AgGeLiTe4Zn [I-4, tetragonal] by r²SCAN -> directionally averaged hole effective mass (harmonic mean) 0.251 m₀, highest zone-center phonon frequency of the computed cell 342.6 1/cm, mixing enthalpy with respect to I-42m Li2ZnGeTe4 and I-42m Ag2ZnGeTe4 -1.950 meV atom⁻¹
IrKSe2 [P-3m1, trigonal] by LDA -> directionally averaged hole effective mass (harmonic mean) 0.877 m₀
H4SnNI3 [R3] by GAM -> directionally averaged hole effective mass (harmonic mean) 0.870 m₀, VRH shear modulus G 2.40 GPa, Hill Young's modulus E_H 6.60 GPa, C11 15.21 GPa, C12 8.99 GPa
Br5Ge4I3 [Cm, monoclinic] by rVV10 (remark: doubtful) -> directionally averaged hole effective mass (harmonic mean) 1.098 m₀
Ga2Ge2STe [P2/m, monoclinic] by r2SCAN+rVV10 -> directionally averaged hole effective mass (harmonic mean) 0.248 m₀, VRH shear modulus G 18.78 GPa, Hill Young's modulus E_H 47.86 GPa, highest zone-center phonon frequency of the computed cell 312.2 1/cm, mixing enthalpy with respect to R-3m GaGeTe and R-3m GaGeS 1.444 meV atom⁻¹, Poisson's ratio (Voigt–Reuss–Hill average) 0.274
MgSc2HfO6 [R-3] by GGA-PBEsol (remark: doubtful) -> directionally averaged hole effective mass (harmonic mean) 2.900 m₀
AuCsRbSb [P21/m, monoclinic] by SCAN+rVV10 -> directionally averaged hole effective mass (harmonic mean) 1.150 m₀
AuBaCaSb [F-43m, cubic] by mTASK -> directionally averaged hole effective mass (harmonic mean) 0.227 m₀